First-principles data

According to PBEsol (partly with r²SCAN force constants) + T-matrix, Zr on the C site in 4H-silicon carbide (P63mc) (4H polytype, quasi-cubic (k) C site, charge +1, 1 unpaired electron, Zr relaxed off the site) (remark: not checked against measurements; the defect's scattering is probably a little low; a weak resonance can come from the cell's size; leaves out scattering by the defect's spin or reorientation; from a small supercell, whose images affect the defect strongly) has a resonance frequency for phonon scattering of 4.2 THz.